(001)-oriented AuCd-type MoPt surface by r2SCAN+rVV10 → work function 5.24 eV
(001)-oriented BaPrNi2 surface (Pmmn), spin-unpolarized by r2SCAN meta-GGA → work function 2.04 eV
(001)-oriented Li3Pd2H3 surface (I4/mmm) by r2SCAN meta-GGA → work function 2.36 eV
(331)-oriented AuIn2 surface (Fm-3m) by DFT (PBE) → work function 4.08 eV
Rb2Pt2Sn (Immm), (001) surface by DFT (PBE) → work function 1.35 eV
(100)-oriented AcPt2Ge2 surface (I4/mmm) by r2SCAN meta-GGA → work function 4.04 eV
NaHf4Tc3Pd2 (P4/mmm), (001) surface by r2SCAN meta-GGA → work function 2.20 eV
(131)-oriented HfSi2 surface (Cmmm) by r2SCAN meta-GGA → work function 4.36 eV [experiment: HfSi2 (Cmcm): work function = 4.51 eV (298 K)]
NiCuBe2 (Fm-3m), (111) surface, no spin by DFT (PBE) → work function 4.51 eV
(111)-oriented Li2MgPt surface (Fm-3m) by DFT (PBE) → work function 3.15 eV
AgCuO2 (P63/mmc), (10-10) surface by r2SCAN meta-GGA → work function 5.67 eV
(0001)-oriented YHf2W3Re3 surface (P-3m1) by r2SCAN meta-GGA → work function 2.51 eV